| compound | space group | method | remark | energy of mixing from Li6VCl8 and Li6VBr8 in the Fm-3m structure [meV/atom] |
|---|---|---|---|---|
| cubic Li6VBr2Cl6 | Fm-3m | DFT-PBEsol | doubtful: it includes the strain energy of another functional's geometry | 12.34 |
| tetragonal Li6VBr7Cl | I4mm | DFT-PBEsol | doubtful: it includes the strain energy of another functional's geometry | 3.860 |